Calculated properties

Formula & System & Method & Remark & Log10 of the forward rate constant in s⁻¹ (200 °C, per site at unit coverages) & Log10 of the forward rate constant in s⁻¹ (300 °C, per site at unit coverages) & Log10 of the forward rate constant in s⁻¹ (400 °C, per site at unit coverages) & Log10 of the backward rate constant in s⁻¹ (300 °C, per site at unit coverages) \\
\hline
O*-assisted conversion of Ru(acac)2* to Ru(CH₃C(O)CHC(CH₂)O)(acac)* + OH* on Ru(0001) & acac: acetylacetonate & harmonic transition-state theory on optB88-vdW//rev-vdW-DF2 & the same calculation in rev-vdW-DF2 missed its lab check on barriers & 2.8 & 4.8 & 6.3 & 4.6 \\
conversion of adsorbed NH₂ and adsorbed oxygen into adsorbed NH and adsorbed OH on Mo(321) & - & harmonic transition-state theory on RPBE//rev-vdW-DF2 & - & 0.4 & 2.5 & 4.0 & 5.4 \\